Ni12U2P7 (P-6) / DFT (r2SCAN) / density of states within about 0.4 eV of the Fermi level: 0.757 states/eV per atom / spin polarisation near the Fermi level: 19.65 % / largest spin moment on one atom: 2.025 μB
Ir4FeCa2Ge3 (P-4m2) / optPBE-vdW (remark: not the ground state) / density of states within about 0.4 eV of the Fermi level: 0.559 states/eV per atom / spin polarisation near the Fermi level: -22.08 % / largest spin moment on one atom: 2.479 μB
Rh3NiAl4 (P4/mmm), neutral Al-on-Ni antisite, 32-atom cell / HISS / density of states within about 0.4 eV of the Fermi level: 0.200 states/eV per atom
Ta2TiZrN4 (Pmm2), hafnium-for-titanium substitution (Hf_Ti), 1 out of 4 / optB88-vdW / density of states within about 0.4 eV of the Fermi level: 0.362 states/eV per atom
La4Mg3 (Cmmm), neutral magnesium-site vacancy (V_Mg) (site 1 of 2), simulation box of 28 atoms / HSE12s / density of states within about 0.4 eV of the Fermi level: 1.141 states/eV per atom
CuYSi (P4/nmm), indium-for-silicon substitution (In_Si), 1 out of 8 / HISS / density of states within about 0.4 eV of the Fermi level: 0.241 states/eV per atom
Zr3HfSi8 (Cm) / WC / density of states within about 0.4 eV of the Fermi level: 0.294 states/eV per atom
Ni3CoZr2Si4 (P-4m2) / DFT (LDA) / density of states within about 0.4 eV of the Fermi level: 0.501 states/eV per atom
Rh8W (I4/mmm) / r2SCAN-L / density of states within about 0.4 eV of the Fermi level: 1.026 states/eV per atom
GaIrFe (P-62m), neutral oxygen in an interstitial position (O_i), simulation box of 27 atoms / DFT (r2SCAN) / density of states within about 0.4 eV of the Fermi level: 0.399 states/eV per atom / spin polarisation near the Fermi level: -20.97 % / net spin moment of the cell: 31.01 μB / largest spin moment on one atom: 3.259 μB
Ir2Mo (Pnma), platinum-for-iridium substitution (Pt_Ir) (site 2 of 2), 1 out of 16 / DFT (r2SCAN) / density of states within about 0.4 eV of the Fermi level: 0.540 states/eV per atom
PtTe (R-3m), molybdenum-for-platinum substitution (Mo_Pt), 1 out of 14 / rVV10 / density of states within about 0.4 eV of the Fermi level: 0.525 states/eV per atom
WNb2CN2 (P-6m2) / hybrid DFT (HSE06) / density of states within about 0.4 eV of the Fermi level: 0.164 states/eV per atom
Co2Sc3Si3 (Cmcm), antimony-for-silicon substitution (Sb_Si) (next to 3 Co, 5 Sc and 1 Si), 1 out of 18 / hybrid DFT (HSE06) / density of states within about 0.4 eV of the Fermi level: 0.370 states/eV per atom
YSi3 (I4/mmm), Hf substituting for Y (site 1 of 2), 25% Hf / hybrid DFT (HSE06) / density of states within about 0.4 eV of the Fermi level: 0.353 states/eV per atom
RuLaMg (P31m) / DFT (r2SCAN) / density of states within about 0.4 eV of the Fermi level: 0.560 states/eV per atom
Zn2NiIr2FeTa2 (P-4m2), neutral nickel-site vacancy (V_Ni), simulation box of 32 atoms / DFT (r2SCAN) / density of states within about 0.4 eV of the Fermi level: 0.515 states/eV per atom
AlNi5As (P4/mmm) / DFT (PBEsol) / density of states within about 0.4 eV of the Fermi level: 0.381 states/eV per atom
La6GeP2Te3 (P-1), neutral antisite tellurium on the phosphorus sublattice (Te_P), simulation box of 36 atoms / DFT (PBEsol) (remark: doubtful: the average over energy may be far from the value at the Fermi level itself, and can even change the other way) / density of states within about 0.4 eV of the Fermi level: 0.397 states/eV per atom
Ni2TlSe2 (I4/mmm), neutral Se-on-Tl antisite, 25-atom cell / DFT (PBEsol) / density of states within about 0.4 eV of the Fermi level: 0.897 states/eV per atom
Zr5SeS3 (Cm) / DFT (PBEsol) / density of states within about 0.4 eV of the Fermi level: 0.655 states/eV per atom / energy of mixing from Zr5Se4 and Zr5S4 in the I4/m structure: 1.327 meV/atom
tantalum disilicide (P3_112), beryllium-for-silicon substitution (Be_Si), 1 out of 18 / DFT (r2SCAN) / density of states within about 0.4 eV of the Fermi level: 0.261 states/eV per atom
InCu3Sr2Ge4 (P-4m2), gallium-for-indium substitution (Ga_In), 1 out of 4 / r2SCAN+SOC / density of states within about 0.4 eV of the Fermi level: 0.308 states/eV per atom
Ni4RhSc (F-43m), neutral antisite scandium on the rhodium sublattice (Sc_Rh), simulation box of 24 atoms / TPSS / density of states within about 0.4 eV of the Fermi level: 1.219 states/eV per atom / spin polarisation near the Fermi level: -17.95 % / net spin moment of the cell: 4.74 μB / largest spin moment on one atom: 0.279 μB
Mg5Sn2 (C2/c), neutral Mg-on-Sn antisite, 28-atom cell / DFT (r2SCAN) / density of states within about 0.4 eV of the Fermi level: 0.325 states/eV per atom
A15 AuTa3 (Pm-3n) / optPBE-vdW / density of states within about 0.4 eV of the Fermi level: 1.138 states/eV per atom
hexagonal vanadium diboride, molybdenum-for-vanadium substitution (Mo_V), 1 out of 8 / DFT (LDA) / density of states within about 0.4 eV of the Fermi level: 0.378 states/eV per atom
Al2CoRu (P4mm) / r2SCAN+rVV10 / density of states within about 0.4 eV of the Fermi level: 0.516 states/eV per atom
TiAl7 (Fm-3m), neutral Ti vacancy, 32-atom cell / hybrid DFT (HSE06) / density of states within about 0.4 eV of the Fermi level: 0.428 states/eV per atom
Pt2In3 (P-3m1), Au substituting for Pt, 1 in 18 / r2SCAN+SOC / density of states within about 0.4 eV of the Fermi level: 0.217 states/eV per atom
Zr3Pd3Zn2Al (Amm2) / hybrid DFT (HSE06) / density of states within about 0.4 eV of the Fermi level: 0.505 states/eV per atom
In2Pt9Mo (P4/mmm), neutral platinum-site vacancy (V_Pt) (site 2 of 4), simulation box of 24 atoms / optB88-vdW / density of states within about 0.4 eV of the Fermi level: 0.632 states/eV per atom